At the DFT-PBEsol level, O8 Si1 Sn3 (#71) shows a unit cell dimension a of 6.168 Å, a b of 6.557 Å, a c-axis length of 6.574 Å, a mass per unit volume of 6.398 g/cc, an average nearest-neighbor distance of 1.905 Å and a minimum first-shell coordination distance d_min of O of 1.808 Å.